Calculated properties

Calculations on P42/nmc-phase HfO₂ with 3.12% La and 3.12% Al cation substitution, compensated by vacancies on 1.56% of the O sites (stress-free, one quasi-random Hf30LaAlO63 cell) with DFT-r2SCAN (remark: not checked against measurements; the tetragonal cell is distorted, and is tetragonal only on average) yield an ε_∞ (mean) of 4.69.

With DFT-PBEsol, we obtain for Sm-doped, O-deficient tetragonal HfO₂ (P42/nmc) with Sm on 18.8% of cation sites and compensating vacancies on 4.69% of O sites (stress-free, one quasi-random Hf26Sm6O61 cell) (remark: not checked against measurements; the tetragonal cell is distorted, and is tetragonal only on average; the cell is held, and may deform if free; nearer to cubic than to tetragonal) an ε_∞ (mean) of 5.03.

With DFT-HSE06, we obtain for monoclinic (P21/c) Hf₀.₅Zr₀.₅O₂ with La on 3.12% and Gd on 3.12% of cation sites and compensating vacancies on 1.56% of O sites (stress-free, one quasi-random Hf15Zr15LaGdO63 cell) (remark: not checked against measurements) an ε_∞ (mean) of 4.35.

Calculations on tetragonal (P42/nmc) Hf₀.₅Zr₀.₅O₂ doped with 3.12 at.% Te (cation basis) (stress-free, one quasi-random Zr16Hf15TeO64 cell) with DFT (LDA) (remark: not checked against measurements) yield an ε_∞ (mean) of 5.54.

With DFT-PBEsol, we obtain for Ca-doped, O-deficient tetragonal ZrO₂ (P42/nmc) with Ca on 6.25% of cation sites and compensating vacancies on 3.12% of O sites (clamped to the polar phase's (111) plane at +2% biaxial strain, in its own lowest orientation, one quasi-random Zr30Ca2O62 cell) (remark: not checked against measurements; the tetragonal cell is distorted, and is tetragonal only on average) an ε_∞ (mean) of 5.36.

Calculations on polar orthorhombic (Pca21) HfO2 with Ce on 12.5% of the cation sites, with the dopants clustered on neighbouring sites (stress-free, Hf28Ce4O64 cell) with DFT-PBEsol (remark: not checked against measurements) yield an ε_∞ (mean) of 5.49.

Calculations on Ba-doped polar orthorhombic ZrO₂ (Pca2₁) with Ba on 6.25% of cation sites and charge-compensating vacancies on 3.12% of O sites (stress-free, one quasi-random Zr30Ba2O62 cell) with DFT-PBEsol (remark: not checked against measurements) yield an ε_∞ (mean) of 5.43.

With DFT-r2SCAN, we obtain for tetragonal (P42/nmc) Hf0.5Zr0.5O2 with uncompensated vacancies on 1.56% of the O sites (clamped to the polar phase's (111) plane at 0% biaxial strain, in its own lowest orientation, one quasi-random Hf16Zr16O63 cell) (remark: not checked against measurements) an ε_∞ (mean) of 5.08.

With DFT-PBEsol, we obtain for Hf₀.₅Zr₀.₅O₂ with the monoclinic P21/c structure, Zn acceptors on 6.25% of the cation sublattice, O-site vacancies (3.12%) providing charge compensation (stress-free, one quasi-random Hf15Zr15Zn2O62 cell) (remark: not checked against measurements) an ε_∞ (mean) of 5.03.

Calculations on P21/c HfO₂ with 6.25% of the cations replaced by Lu and 6.25% by Nb (stress-free, one quasi-random Hf28Lu2Nb2O64 cell) with DFT-PBEsol (remark: not checked against measurements) yield an ε_∞ (mean) of 5.06.

With DFT-r2SCAN, we obtain for tetragonal (P42/nmc) HfO₂ doped with 3.12 at.% Te (cation basis) (stress-free, one quasi-random Hf31TeO64 cell) (remark: not checked against measurements; the tetragonal cell is distorted, and is tetragonal only on average; the cell is held, and may deform if free) an ε_∞ (mean) of 4.78.

With DFT (LDA), we obtain for polar orthorhombic (Pca21) Hf0.5Zr0.5O2 with Tb on 12.5% of the cation sites and compensating vacancies on 3.12% of the O sites (stress-free, one quasi-random Hf14Zr14Tb4O62 cell) (remark: not checked against measurements) an ε_∞ (mean) of 5.17.

Calculations on polar orthorhombic Hf₀.₅Zr₀.₅O₂ whose cation sites are 12.5% Gd and 6.25% Ti, with 3.12% of the O sites vacant to compensate (stress-free, one quasi-random Hf13Zr13Gd4Ti2O62 cell) with DFT (LDA) (remark: not checked against measurements; the polar phase is strongly distorted) yield an ε_∞ (mean) of 5.30.

Calculations on Hf₀.₅Zr₀.₅O₂ in the tetragonal P42/nmc phase with 12.5% gallium and 12.5% niobium substitution on the cation sublattice (stress-free, one quasi-random Hf12Zr12Ga4Nb4O64 cell) with r2SCAN+rVV10 (remark: not checked against measurements; the tetragonal cell is distorted, and is tetragonal only on average) yield an ε_∞ (mean) of 4.96.

Calculations on tetragonal (P42/nmc) ZrO2 with Al on 3.12% of the cation sites, Gd on 3.12% of the cation sites and compensating vacancies on 1.56% of the O sites (stress-free, one quasi-random Zr30AlGdO63 cell) with DFT-PBEsol (remark: not checked against measurements) yield an ε_∞ (mean) of 5.47.

Calculations on polar orthorhombic (Pca21) ZrO2 with Y on 12.5% of the cation sites, Ti on 6.25% of the cation sites and compensating vacancies on 3.12% of the O sites (stress-free, one quasi-random Zr26Y4Ti2O62 cell) with DFT-r2SCAN (remark: not checked against measurements; the polar phase is strongly distorted) yield an ε_∞ (mean) of 4.94.

With DFT-r2SCAN, we obtain for polar orthorhombic Hf₀.₅Zr₀.₅O₂ whose cation sites are 6.25% La and 6.25% Ga, with 3.12% of the O sites vacant to compensate (stress-free, one quasi-random Hf14Zr14La2Ga2O62 cell) (remark: not checked against measurements) an ε_∞ (mean) of 4.79.

With r2SCAN+rVV10, we obtain for monoclinic (P21/c) ZrO2 with Te on 6.25% of the cation sites (stress-free, one quasi-random Zr30Te2O64 cell) (remark: not checked against measurements) an ε_∞ (mean) of 4.99.

With DFT-r2SCAN, we obtain for HfO₂ in the tetragonal P42/nmc phase with 12.5% aluminum and 12.5% tantalum substitution on the cation sublattice (stress-free, one quasi-random Hf24Al4Ta4O64 cell) (remark: not checked against measurements; the tetragonal cell is distorted, and is tetragonal only on average) an ε_∞ (mean) of 4.59.

With DFT (LDA), we obtain for tetragonal (P42/nmc) Hf₀.₅Zr₀.₅O₂ doped with 6.25 at.% Sn (cation basis) (clamped to the polar phase's (111) plane at 0% biaxial strain, in its own lowest orientation, one quasi-random Hf15Zr15Sn2O64 cell) (remark: not checked against measurements) an ε_∞ (mean) of 5.38.

With DFT (LDA), we obtain for monoclinic (P21/c) Hf0.5Zr0.5O2 with La on 6.25% of the cation sites, Ge on 3.12% of the cation sites and compensating vacancies on 1.56% of the O sites (stress-free, one quasi-random Zr15Hf14La2GeO63 cell) (remark: not checked against measurements) an ε_∞ (mean) of 5.11.

With DFT (LDA), we obtain for Cr-doped, O-deficient tetragonal HfO₂ (P42/nmc) with Cr on 18.8% of cation sites and compensating vacancies on 4.69% of O sites (stress-free, one quasi-random Hf26Cr6O61 cell) (remark: not checked against measurements; the tetragonal cell is distorted, and is tetragonal only on average) an ε_∞ (mean) of 5.64.

With DFT-r2SCAN, we obtain for P21/c Hf₀.₅Zr₀.₅O₂ with 6.25% of the cations replaced by Ca and 12.5% by Nb (stress-free, one quasi-random Hf13Zr13Nb4Ca2O64 cell) (remark: not checked against measurements) an ε_∞ (mean) of 4.83.

Calculations on tetragonal (P42/nmc) HfO₂ doped with 6.25 at.% Si (cation basis) (clamped to the polar phase's (001) plane at +2% biaxial strain, in its own lowest orientation, one quasi-random Hf30Si2O64 cell) with DFT (LDA) (remark: not checked against measurements; the tetragonal cell is distorted, and is tetragonal only on average) yield an ε_∞ (mean) of 4.94.

Calculations on polar orthorhombic ZrO₂ (space group Pca2_1) with 6.25% of the cations replaced by La and 3.12% of the anions replaced by H (stress-free, one quasi-random Zr30La2O62H2 cell) with DFT-HSE06 (remark: not checked against measurements) yield an ε_∞ (mean) of 4.67.

Calculations on Sb-doped polar orthorhombic Hf₀.₅Zr₀.₅O₂ (Pca2₁) with Sb on 12.5% of cation sites and charge-compensating vacancies on 3.12% of O sites (stress-free, one quasi-random Hf14Zr14Sb4O62 cell) with DFT-r2SCAN (remark: not checked against measurements) yield an ε_∞ (mean) of 5.04.

With r2SCAN+rVV10, we obtain for Ba-doped polar orthorhombic HfO₂ (Pca2₁) with Ba on 9.38% of cation sites and charge-compensating vacancies on 4.69% of O sites (stress-free, one quasi-random Hf29Ba3O61 cell) (remark: not checked against measurements; a more distorted form of the stress-free polar phase is lower) an ε_∞ (mean) of 4.67.

Calculations on monoclinic (P21/c) HfO₂ with Gd on 12.5% and Ti on 6.25% of cation sites and compensating vacancies on 3.12% of O sites (stress-free, one quasi-random Hf26Gd4Ti2O62 cell) with r2SCAN+rVV10 (remark: not checked against measurements) yield an ε_∞ (mean) of 4.59.

Calculations on polar Pca2₁ HfO₂ with anion-site N at 9.38% and charge-compensating O vacancies at 4.69% of the O sites (stress-free, Hf32O55N6 cell) with r2SCAN+rVV10 (remark: not checked against measurements) yield an ε_∞ (mean) of 4.97.

Calculations on polar o-HfO₂ with 12.5% of the cations replaced by Te (stress-free, one quasi-random Hf28Te4O64 cell) with DFT-PBEsol (remark: not checked against measurements) yield an ε_∞ (mean) of 5.48.

Calculations on O-deficient t-ZrO₂ (P42/nmc) with 3.12% of O sites vacant and uncompensated (clamped to the polar phase's (111) plane at 0% biaxial strain, in its own lowest orientation, Zr32O62 cell) with DFT (LDA) (remark: not checked against measurements) yield an ε_∞ (mean) of 6.25.

With DFT-HSE06, we obtain for O-deficient t-ZrO₂ (P42/nmc) with 3.12% of O sites vacant and uncompensated (stress-free, Zr32O62 cell) (remark: not checked against measurements) an ε_∞ (mean) of 5.14.